DFT results

Calculations on the reaction Ru(dmbd)(CO)3 → Ru(dmbd)(CO)2* + CO (neutral ligand's displacement; dmbd = 2,3-dimethylbutadiene) on β-Si3N4(0001) with 6.0 NH2 and 6.0 NH per nm² (1.50 nm² cell) with ωB97M-V//r2SCAN+rVV10 (remark: not checked against measurements) yield an adsorption energy before reaction (negative if bound) of -0.61 eV, a reaction energy from separated reactants to separated products of 0.15 eV, an energy of the adsorbed products relative to the separated reactants, before desorption of 0.01 eV and an E_des of the gaseous product of 0.14 eV. Calculations on the reaction C2H2(g) → C2H2* (addition to dangling bonds; one C atom bonds to each site) at the two atoms of one dimer (bare Ge and bare Ge) on hydrogen-passivated (2×1) reconstruction of the silicon (001) surface, outside the reaction site (surface cell area 2.36 nm²) with ωB97M-V//r2SCAN+rVV10 with a CCSD(T) cluster correction (remark: not checked against measurements) yield an adsorption energy before reaction (negative if bound) of -0.46 eV and an energy of the product relative to the separated reactants of -2.13 eV. With rev-vdW-DF2//r2SCAN+rVV10, we obtain for the reaction Si-H* + GaMe3 → Si-GaMe2* + CH4 (ligand exchange on a hydrogen-ended surface) on Si(111):H (one H per top-layer Si) (1.15 nm² surface cell) (remark: not checked against measurements) a reactant adsorption energy (negative if bound) of -0.41 eV, a reaction energy from separated reactants to separated products of -0.94 eV, a reaction energy ΔEr before product desorption, referenced to the separated reactants of -1.06 eV and a desorption energy E_des of the gaseous product of 0.12 eV. With r2SCAN+rVV10, we obtain for the etch step (*CH2)(*O)2SiF + H2O(g) → (*O)2SiF(OH) + *CH3 (H2O breaking the Si-C back bond; CH2 in place of one of the site's O neighbours) on α-cristobalite SiO2(101) with 4.9 single silanols per nm² (1.63 nm² cell) (remark: not checked against measurements) an adsorption energy before reaction (negative if bound) of -0.60 eV and an E(product) − E(separated reactants) of -0.13 eV. Calculations on the reaction Si2H6(g) → SiH3* + SiH3* (dissociative adsorption) at the two atoms of one dimer (bare Si and bare Si) on H-terminated Si(001)-(2×1) apart from the reaction site, with one subsurface Sn atom directly below the reaction site (surface cell area 2.36 nm²) with rev-vdW-DF2//r2SCAN+rVV10 (remark: not checked against measurements) yield an adsorption energy before reaction (negative if bound) of -0.45 eV and an energy of the product relative to the separated reactants of -2.41 eV. With r2SCAN+rVV10, we obtain for the reaction Ge2H6(g) → GeH3* + GeH3* (dissociative adsorption) at the two atoms of one dimer (bare Si and bare Si) on Si(001) 2×1 surface, H-terminated away from the reaction site, with one C atom in the nearest top-layer site of the same kind not bonded to the reaction site (surface cell area 2.36 nm²) (remark: not checked against measurements) an adsorption energy before reaction (negative if bound) of -0.47 eV and a product energy referenced to the separated reactants, at the energetically preferred site found of -2.66 eV. With HSE06-D3(BJ)//r2SCAN+rVV10, we obtain for the ligand transfer F* + BCl3 → Cl* + BFCl2, which hands Cl to a top Hf atom (originally bonded to 5 F and 3 O) on fluorinated m-HfO2(-111) with 18.3 F/nm² (surface unit cell of 1.31 nm²) (remark: not checked against measurements; the starting site has a lower form; the surface is metastable, as it has a lower form) an adsorption energy before reaction (negative if bound) of -0.51 eV and a ΔEr between separated reactants and separated products, surface in its lowest-lying structure found of -0.26 eV. Calculations on the reaction N-H* + SiH(NMe2)3 → N-SiH(NMe2)2* + HNMe2 (first ligand exchange) on AlN(10-10), outermost Al atoms each bonded to one NH2, outermost N atoms each bonded to one H (surface cell area 0.93 nm²) with rev-vdW-DF2//r2SCAN+rVV10 (remark: not checked against measurements) yield an adsorption energy before reaction (negative if bound) of -0.59 eV and a best-site reaction energy including product desorption, from separated reactants to separated products (best of the sites found) of -0.37 eV. With r2SCAN+rVV10, we obtain for the ligand transfer F* + Al(C2H5)3 → C2H5* + AlF(C2H5)2, which hands C2H5 to a top Ga atom (originally bonded to 3 F and 2 O) on F-terminated β-Ga2O3(010) (11.6 F/nm²) (surface unit cell of 1.37 nm²) (remark: not checked against measurements; a ligand has nearly transferred in the adsorbed state; the surface is metastable, as it has a lower form) an adsorption energy before reaction (negative if bound) of -2.78 eV. Calculations on the reaction O-H* + W(NtBu)2(NMe2)2 → O-W(NtBu)2(NMe2)* + HNMe2 (first ligand exchange) on α-Al2O3(0001), hydroxylated, 15.3 bridging OH groups/nm² (surface cell area 1.37 nm²) with r2SCAN+rVV10 (remark: not checked against measurements) yield an adsorption energy before reaction (negative if bound) of -0.99 eV and a best-site reaction energy including product desorption, from separated reactants to separated products (best of the sites found) of -1.54 eV. Calculations on the reaction O-H* + MoO2Cl2 → O-MoO2Cl* + HCl (first ligand exchange) on GaAs(110), outermost Ga atoms each bonded to one OH, outermost As atoms each bonded to one H (surface cell area 1.35 nm²) with HSE06-D3(BJ)//r2SCAN+rVV10 (remark: not checked against measurements) yield an adsorption energy before reaction (negative if bound) of -1.38 eV, a reaction energy from separated reactants to separated products of -0.56 eV, a best-site reaction energy including product desorption, from separated reactants to separated products (best of the sites found) of -0.75 eV, an energy of the adsorbed products relative to the separated reactants, before desorption of -0.78 eV and an E_des of the gaseous product of 0.22 eV. With r2SCAN+rVV10, we obtain for the reaction BCl3(g) + H* → BCl2* + HCl(g) (exchange with a surface group; the two bonds swap partners) at a surface Ge atom on H-covered Ge(110) (1.36 nm² cell) (remark: not checked against measurements) an adsorption energy before reaction (negative if bound) of -0.28 eV, a reaction energy from separated reactants to separated products of 0.73 eV, an energy of the adsorbed products relative to the separated reactants, before desorption of 0.58 eV and an E_des of the gaseous product of 0.14 eV. With HSE06-D3(BJ)//r2SCAN+rVV10, we obtain for the reaction O-Sn(NMe2)3* + H2O → O-Sn(NMe2)2(OH)* + HNMe2 (co-reactant's ligand exchange; following O-H* + Sn(NMe2)4 → O-Sn(NMe2)3* + HNMe2; the grafted Sn is bonded to two O of the surface) on amorphous InGaZnO4 with a surface OH concentration of 6.9 per nm² (surface cell area 1.16 nm²) (remark: not checked against measurements; one patch of a glass that a learned potential made) an adsorption energy before reaction (negative if bound) of -0.84 eV, a reaction energy from separated reactants to separated products of -0.24 eV, a best-site reaction energy including product desorption, from separated reactants to separated products (best of the sites found) of -0.30 eV, an energy of the adsorbed products relative to the separated reactants, before desorption of -1.26 eV and an E_des of the gaseous product of 1.02 eV. Calculations on the reaction O-H* + Hf(NMe2)4 → O-Hf(NMe2)3* + HNMe2 (first ligand exchange) on hydroxylated wurtzite ZnO(0001), with 5.6 bridging OH per nm² (1.08 nm² cell) with HSE06-D3(BJ)//r2SCAN+rVV10 (remark: not checked against measurements; the polar slab has an unscreened field) yield an adsorption energy before reaction (negative if bound) of -3.01 eV, a reaction energy from separated reactants to separated products of -3.11 eV, an energy of the adsorbed products relative to the separated reactants, before desorption of -3.48 eV and an E_des of the gaseous product of 0.37 eV. With rev-vdW-DF2//r2SCAN+rVV10, we obtain for the ligand transfer O* + Hacac → O-H* + acac*, which hands acac to a top Sn atom (originally bonded to 5 O) on clean SnO2(110) (rutile) (surface unit cell of 1.29 nm²) (remark: not checked against measurements; sensitive to the slab's thickness) an adsorption energy before reaction (negative if bound) of -1.74 eV and an E(product) − E(separated reactants) of -2.56 eV. With r2SCAN+rVV10, we obtain for the reaction OH* + EtSH → SEt* + H2O (surface group's replacement) on hydroxylated hexagonal-phase La2O3 (0001) (OH coverage = 10.0 nm⁻²) (surface cell area 1.20 nm²) (remark: not checked against measurements) an adsorption energy before reaction (negative if bound) of -0.56 eV. Calculations on the ligand transfer F* + SiCl2(CH3)2 → Cl* + SiFCl(CH3)2, which hands Cl to a top In atom (originally bonded to 6 F) on InF3(01-12) (1.17 nm² cell) with RPBE//r2SCAN+rVV10 (remark: not checked against measurements) yield an adsorption energy before reaction (negative if bound) of 0.37 eV, a reaction energy from the separated reactants to the separated products of -0.62 eV, a ΔE from separated reactants to adsorbed products, prior to desorption of -0.28 eV and a desorption energy (E_des) of the gas-phase product of -0.34 eV.